DFT results

Li2CuAlAs2 (space group R3m)
functional: MS2
density of states within about 0.2 eV of the Fermi level: 0.043 states/eV per atom

PtAl (space group Pm-3m), on the lattice of CoAl
functional: GGA-PBE
density of states within about 0.2 eV of the Fermi level: 0.296 states/eV per atom
mean Fermi velocity: 10.41 10⁵ m/s

BaNbMnSb2 (space group I-4m2), on the lattice of BaNbMnAs2
functional: GGA-PBEsol
density of states within about 0.2 eV of the Fermi level: 0.531 states/eV per atom
spin polarisation near the Fermi level: -23.61 %
largest spin moment on one atom: 2.451 μB

In2AlN2As (space group P3m1)
functional: r2SCAN meta-GGA
density of states within about 0.2 eV of the Fermi level: 0.191 states/eV per atom

D022 TiAl3, at 3 GPa
functional: r2SCAN meta-GGA
density of states within about 0.2 eV of the Fermi level: 0.391 states/eV per atom
mean Fermi velocity: 5.098 10⁵ m/s

TaReS4 (space group P-6m2)
functional: DFT-LDA
density of states within about 0.2 eV of the Fermi level: 0.733 states/eV per atom
largest spin moment on one atom: 0.000 μB

In (space group I-43d), -3% biaxial strain in the (001) plane
functional: WC
density of states within about 0.2 eV of the Fermi level: 0.506 states/eV per atom

HfTa (space group R-3m)
functional: GGA-PBEsol
density of states within about 0.2 eV of the Fermi level: 1.373 states/eV per atom
mean Fermi velocity: 5.011 10⁵ m/s

Mn2Au3Ni3 (space group P-4m2), on the lattice of Mn2Pd3Ni3
functional: GGA-PBEsol
remark: doubtful
density of states within about 0.2 eV of the Fermi level: 0.286 states/eV per atom
spin polarisation near the Fermi level: 24.43 %

ScAuGa (space group P63mc), +1.6% biaxial strain in the (0001) plane, other dimensions held
functional: GGA-PBEsol
density of states within about 0.2 eV of the Fermi level: 0.716 states/eV per atom

V3FeSi4 (space group R3)
functional: GGA-PBEsol
density of states within about 0.2 eV of the Fermi level: 0.673 states/eV per atom

rocksalt YSb
functional: GGA-PBE
density of states within about 0.2 eV of the Fermi level: 0.141 states/eV per atom
shear modulus (Hill average): 36.12 GPa
Young's modulus (Hill average): 90.42 GPa
elastic constant C11: 146.2 GPa
elastic constant C12: 17.94 GPa
elastic constant C44: 24.10 GPa

HfTaSiO6 (space group Imm2), on the lattice of HfTaTiO6
functional: GGA-PBEsol
density of states within about 0.2 eV of the Fermi level: 0.100 states/eV per atom

Hf3Zr2C4N (space group Cm)
functional: GGA-PBEsol
density of states within about 0.2 eV of the Fermi level: 0.166 states/eV per atom

HfTiWSi6 (space group P2)
functional: DFT-LDA
density of states within about 0.2 eV of the Fermi level: 0.251 states/eV per atom

hcp Cd, at 4 GPa
functional: GGA-PBE
density of states within about 0.2 eV of the Fermi level: 0.204 states/eV per atom
mean Fermi velocity: 13.97 10⁵ m/s

NbHfSTe3 (space group P3m1)
functional: DFT-LDA
density of states within about 0.2 eV of the Fermi level: 0.635 states/eV per atom

InGaTe2 (space group R-3m)
functional: r2SCAN meta-GGA
density of states within about 0.2 eV of the Fermi level: 0.413 states/eV per atom
mean Fermi velocity: 9.248 10⁵ m/s

NiZnSb (space group F-43m), +1.5% uniaxial strain along [111]
functional: rev-vdW-DF2
density of states within about 0.2 eV of the Fermi level: 0.370 states/eV per atom
mean Fermi velocity: 8.450 10⁵ m/s

TiV2Si2C5 (space group R3m), on the lattice of TiMo2Si2C5
functional: vdW-DF2
density of states within about 0.2 eV of the Fermi level: 0.535 states/eV per atom
spin polarisation near the Fermi level: 15.53 %
largest spin moment on one atom: 0.453 μB

Hf2ZrTiN4 (space group C2/m)
functional: GGA-PBEsol
density of states within about 0.2 eV of the Fermi level: 0.356 states/eV per atom

SnSi9 (space group R3m), on the lattice of GeSi9
functional: GGA-PBEsol
density of states within about 0.2 eV of the Fermi level: 0.097 states/eV per atom

delta′-LiAl3
functional: r²SCAN+D3(BJ)-ATM
density of states within about 0.2 eV of the Fermi level: 0.299 states/eV per atom
mean Fermi velocity: 12.24 10⁵ m/s

CdCuO2 (space group P4/mmm)
functional: GGA-PBE
density of states within about 0.2 eV of the Fermi level: 0.579 states/eV per atom
mean Fermi velocity: 3.523 10⁵ m/s